{"formula": "ordered Hf0.5Ti0.5O2", "sg": "Pnc2", "case": "(001) plane strained biaxially by -2.4%", "xc": "DFT-PBE", "longest O–X distance (X = first-shell neighbor) [Å]": 2.254, "εzz (z normal to the (001) plane) [%]": 2.798}
{"formula": "ordered In0.5Ga0.5S0.5Te0.5", "sg": "Pm", "xc": "DFT-r2SCAN", "remark": "doubtful: it includes the strain energy of another functional's geometry", "ΔEf [eV/atom]": -0.5}
{"formula": "copper zirconium nitride (CuZrN2)", "sg": "R-3m", "xc": "DFT-PBE", "density of states within about 0.2 eV of the Fermi energy [states/eV per atom]": 0.791, "⟨vF⟩ [10⁵ m/s]": 2.766, "spin polarization ratio near the Fermi energy [%]": -39.29, "maximum site-projected spin moment [μ_B]": 0.305}
{"formula": "scheelite-type hafnium germanate", "case": "(001) plane strained biaxially by -3%", "xc": "DFT-PBEsol", "remark": "doubtful", "energy relative to the unstrained structure [meV atom⁻¹]": 30.73}